Calculated properties

Formula	Symmetry	Theory	ρ_calc [g/cc]	Energy relative to competing phases [meV per atom]	Cohesive energy (E_coh) [eV per atom]	N(EF) [per eV per atom]
AgScTi₂Te₆	P-31m, No. 162	r²SCAN	6.04	26	3.83	0.25
Ag2MgO2	P-3m1	r²SCAN	6.63	299	3.60	0.82